Calculated properties

Task: estimate the DFT (PBEsol) result for polar orthorhombic (Pca21) HfO2 with Gd on 12.5% of the cation sites, Si on 6.25% of the cation sites and compensating vacancies on 3.12% of the O sites (stress-free, one quasi-random Hf26Gd4Si2O62 cell, single domain, axis 1 the long one and 3 along the polarization as counted from fluorite) (remark: not checked against measurements; the polar phase is strongly distorted; functionals disagree widely).
Answer: piezoelectric modulus e33 -7.16 C/m²

Task: estimate the DFT (LDA) result for polar orthorhombic (Pca21) HfO2 with Lu on 6.25% of the cation sites and Nb on 6.25% of the cation sites (stress-free, one Hf28Lu2Nb2O64 SQS, monodomain, 1 = long axis, 3 = polarization direction with fluorite as the nonpolar reference) (remark: not checked against measurements).
Answer: piezoelectric modulus e33 -1.46 C/m², piezoelectric modulus e31 -1.34 C/m², piezoelectric modulus e32 -1.38 C/m², piezoelectric modulus e15 -0.17 C/m² and piezoelectric modulus e24 0.74 C/m²

Q: What does DFT (LDA) give for polar orthorhombic ZrO2 (space group 29) with a cation-site Ce fraction of 6.25% ((001) layer strained biaxially by -1%, random alloy modelled by a single Zr30Ce2O64 SQS, no domain walls, long axis as 1 and polarization direction as 3, fluorite taken as the nonpolar reference) (remark: not checked against measurements)?
A: The piezoelectric modulus e33 is -1.61 C/m², the piezoelectric modulus e31 is -0.77 C/m², the piezoelectric modulus e32 is -1.76 C/m², the piezoelectric modulus e15 is -0.03 C/m² and the piezoelectric modulus e24 is 0.86 C/m².

Q: What does r2SCAN+rVV10 give for wurtzite AlN with 8.33% La on the cation sublattice, the La atoms filling neighboring basal planes in turn (fully relaxed Al44La4N48 supercell, single-domain) (remark: not checked against measurements)?
A: The piezoelectric modulus e33 is 1.60 C/m², the piezoelectric modulus e31 is -0.54 C/m², the piezoelectric modulus e15 is -0.49 C/m² and the effective e31 of a clamped film is -1.07 C/m².